Simulation summary

Ba3Pt3Zn8 (space group Immm) by r2SCAN -> width of hyperbolic range 0.00 eV, mean interband ε2 from 800 to 2500 nm 32
La2MgPt4Sn3 (space group P-4m2) by r2SCAN -> width of hyperbolic range 0.00 eV, mean interband ε2 from 800 to 2500 nm 34
CsHg3F9 (space group P6/mmm) by r2SCAN -> width of hyperbolic range 0.51 eV, mean interband ε2 from 800 to 2500 nm 2.3
La8Al (space group I4/mmm) by r2SCAN -> width of hyperbolic range 0.00 eV, mean interband ε2 from 800 to 2500 nm 62
YSc3Ag2 (space group Pmc2_1) by r2SCAN -> width of hyperbolic range 0.00 eV, mean interband ε2 from 800 to 2500 nm 34
La2Ag4ZnAl3 (space group P-4m2) by r2SCAN -> width of hyperbolic range 0.00 eV, mean interband ε2 from 800 to 2500 nm 34
Y2TiIr3Si4 (space group P-4m2) by r2SCAN -> width of hyperbolic range 0.00 eV, mean interband ε2 from 800 to 2500 nm 31
W2Al5 (space group P4/mbm) by r2SCAN -> width of hyperbolic range 0.00 eV, mean interband ε2 from 800 to 2500 nm 44
ZrIn2Sb (space group P4mm) by r2SCAN -> width of hyperbolic range 0.00 eV, mean interband ε2 from 800 to 2500 nm 53
Ni3Zn2P (space group R-3m) by r2SCAN -> width of hyperbolic range 0.00 eV, mean interband ε2 from 800 to 2500 nm 31
Ba3InGa4 (space group C2/m) by r2SCAN -> width of hyperbolic range 0.00 eV, mean interband ε2 from 800 to 2500 nm 31
YMg6Cu6 (space group Immm) by r2SCAN -> width of hyperbolic range 0.00 eV, mean interband ε2 from 800 to 2500 nm 53